the aqueous equilibrium [MnF3(H2O)3]⁻ + F⁻ ⇌ [MnF4]²⁻ + 3 H2O was studied in ωB97M-V/SMD//B3LYP-D4 with no outer waters (remark: this method missed its lab check; the method's mean absolute error on like measurements is 8.1 log units), where its lg K for complex formation at 25 °C equals 12.0 and its standard reaction free energy ΔG° at 25 °C equals -68.7 kJ mol⁻¹.